Simulation summary

Task: estimate the DFT (r2SCAN) result for LaSc3 (space group Imm2).
Answer: unscreened plasma energy of free electrons 2.17 eV, least unscreened plasma energy over polarisations 1.82 eV, lowest plasmon 11.94 eV, plasmonic quality −ε1/ε2 at 633 nm 0.31, sunlight absorbed by an opaque piece 36 % and daylight through a 10 nm film 21 %

Q: What does DFT (r2SCAN) give for Nb₅S₄ (space group I4/m) (remark: metallic, and in good metals electrons carry most of the heat)?
A: The electronic thermal conductivity by Wiedemann Franz at 300 K is 7.2 W/(m K), the bulk over shear modulus is 2.17, the longitudinal sound speed is 6.03 km/s, the transverse sound speed is 3.22 km/s, the mean sound speed is 3.60 km/s, the Debye temperature is 414 K and the minimum lattice thermal conductivity is 1.0 W/(m K).

Q: What does r²SCAN+U give for MnCrSnO6 (space group P42nm)?
A: The nearest neighbours (Mn–O) is 1.89 Å, the nearest neighbours (Cr–O) is 1.90 Å and the nearest neighbours (Sn–O) is 2.03 Å.

Q: What does DFT (r2SCAN) give for Ag3Au3Ga2 (space group Cmcm)?
A: The plasma frequency is 5.57 eV, the rms Fermi velocity is 8.69 ×10⁵ m/s, the resistivity times mean free path is 14.6 ×10⁻¹⁶ Ω m², the lowest plasma frequency is 4.87 eV, the highest plasma frequency is 6.27 eV and the resistivity times mean free path along best axis is 12.0 ×10⁻¹⁶ Ω m².

Q: What does r²SCAN+rVV10 give for La6SnP2Te3 (space group C2/m)?
A: The wavelength (dip in reflectance) is 650 nm and the reflectance (dip in reflectance) is 24 %.

Q: What does DFT (r2SCAN) give for Na₃Pd₃Cd₂ (space group P6̄2m)?
A: The volume is 19.5 Å³ per atom.

Task: estimate the DFT (r2SCAN) result for Sr2YHfO6 (space group P21/c).
Answer: volume 14.7 Å³ per atom

Task: estimate the DFT (r2SCAN) result for SrCu₄Al₈ (space group I4/mmm).
Answer: electrons per atom (filled shells, Cu 3d) 9.7, band centre from the Fermi level (filled shells, Cu 3d) -4.14 eV, electrons per atom (filled shells, Al 3p) 2.4 and band centre from the Fermi level (filled shells, Al 3p) -4.06 eV

Q: What does r²SCAN+SOC give for NaH₂AsO₄·H₂O (space group P2₁/m)?
A: The valence spin splitting is 0.00 meV, the valence spin splitting coefficient α is 0.00 eV Å, the conduction spin splitting is 0.00 meV and the conduction spin splitting coefficient α is 0.00 eV Å.

Task: estimate the r²SCAN+rVV10 result for C₁₀H₁₀CaO₈S₂ (space group P1̄).
Answer: mean Bader basin volume (Ca) 11.9 Å³, mean Bader basin volume (H) 4.4 Å³, mean Bader basin volume (C) 11.3 Å³, mean Bader basin volume (O) 18.1 Å³ and mean Bader basin volume (S) 5.2 Å³

Task: estimate the r²SCAN+rVV10 result for LaYBiTe (space group R3m).
Answer: volume 32.5 Å³ per atom

Task: estimate the DFT (r2SCAN) result for Au₆ZnGe (space group I4/mmm).
Answer: states at the Fermi level 0.29 per eV per atom

Q: What does DFT (r2SCAN) give for Au₄Zn₂In (space group Cmcm)?
A: The states at the Fermi level is 0.26 per eV per atom.

Q: What does r²SCAN+rVV10 give for C₁₄H₁₆MgN₂O₁₂ (space group P1̄)?
A: The hole mass (at 17° from the normal to the bc plane) is 4.1 m_e and the hole mass (at 13° from c) is 11 m_e.

Task: estimate the r²SCAN+U result for V₆O₁₁F (space group P1).
Answer: field gradient Vzz (F) -7.79 ×10²¹ V/m² and field gradient's asymmetry (F) 0.40

Task: estimate the DFT (r2SCAN) result for SrPd₈Cu₄ (space group I4/mmm).
Answer: electrons per atom (filled shells, Pd 4d) 9.5, band centre from the Fermi level (filled shells, Pd 4d) -2.31 eV, electrons per atom (filled shells, Cu 3d) 9.8 and band centre from the Fermi level (filled shells, Cu 3d) -2.22 eV

Task: estimate the DFT (r2SCAN) result for Ag₃AuSeS (space group I2₁3).
Answer: electron density of states mass 0.21 m_e, effective density of conduction states at 300 K 2.4e+18 per cm³, distance to the next conduction band 0.51 eV, hole mass 0.99 m_e, hole density of states mass 1.8 m_e and effective density of valence states at 300 K 6.1e+19 per cm³

Q: What does DFT (r2SCAN) give for Ta2Rh3Pd3 (space group Pmmm)?
A: The interband ε2 (3 eV) is 33 and the interband ε2 (5 eV) is 9.2.

Task: estimate the DFT (r2SCAN) result for HfZrPt₂Cu₂In₂ (space group P4̄m2).
Answer: elastic constant (C11) 239 GPa, elastic constant (C12) 90.6 GPa, elastic constant (C13) 149 GPa, elastic constant (C33) 178 GPa, elastic constant (C44) 73.7 GPa and elastic constant (C66) 14.3 GPa

Q: What does r²SCAN+rVV10 shifted to the HSE06 gap give for C₃H₈ClNO₄ (space group P2₁/c)?
A: The refractive index at long wavelengths is 1.58, the electronic permittivity is 2.49, the refractive index at 589 nm is 1.59, the birefringence at long wavelengths is 0.024, the birefringence at 589 nm is 0.025 and the Abbe number is 77.

Q: What does DFT (r2SCAN) give for LaAg₂PuO₂Te₂ (space group P4mm)?
A: The hole mass (in the ab plane) is 20 m_e and the hole mass (along c) is 13 m_e.

Task: estimate the r²SCAN+rVV10 result for BiThNSe₂ (space group P4/nmm).
Answer: mean Bader charge (Bi) 1.11 e, mean Bader charge (Th) 2.42 e, mean Bader charge (N) -1.70 e and mean Bader charge (Se) -0.92 e

Task: estimate the DFT (r2SCAN) result for Sc₃CuGa₅ (space group P6̄2m).
Answer: resistivity times mean free path along worst axis 23.3 ×10⁻¹⁶ Ω m²

Q: What does DFT (r2SCAN) give for MgZr₂TaN₄ (space group P2/m)?
A: The volume is 11.2 Å³ per atom.

Task: estimate the DFT (r2SCAN) result for HfFePt₂ (space group I4/mmm).
Answer: states at the Fermi level per eV per atom of its element (Hf 5d) 0.52, states at the Fermi level per eV per atom of its element (Fe 3d) 0.64 and states at the Fermi level per eV per atom of its element (Pt 5d) 0.12

Q: What does r²SCAN+rVV10 give for Cs4K3LiBr8 (space group R-3m)?
A: The volume is 38.6 Å³ per atom.

Task: estimate the DFT (r2SCAN) result for BaLa2In3 (space group P4/mmm).
Answer: formation energy -0.59 eV per atom

Q: What does r²SCAN+U give for CaLaMn₂O₆ (space group Pmn2₁)?
A: The resistivity times mean free path along worst axis is 32.4 ×10⁻¹⁶ Ω m² and the spin polarisation of current is 100 %.

Q: What does r²SCAN+rVV10 give for Cs₂TeS₄ (space group C2/m)?
A: The volume is 32.1 Å³ per atom.

Q: What does DFT (r2SCAN) give for Sc₈Sb₃PTe₄ (space group R3̄m)?
A: The states at Fermi level with spin-orbit coupling is 0.58 per eV per atom.

Q: What does DFT (r2SCAN) give for FePd2Cu2 (space group C2/m)?
A: The mean Bader charge (Fe) is 0.71 e, the mean Bader charge (Pd) is -0.43 e and the mean Bader charge (Cu) is 0.08 e.

Q: What does DFT (r2SCAN) give for BaSr₄Zn₅ (space group P4/mmm)?
A: The plasma frequency is 4.41 eV, the rms Fermi velocity is 5.97 ×10⁵ m/s, the resistivity times mean free path is 16.5 ×10⁻¹⁶ Ω m², the lowest plasma frequency is 3.86 eV, the highest plasma frequency is 4.66 eV and the resistivity times mean free path along best axis is 14.0 ×10⁻¹⁶ Ω m².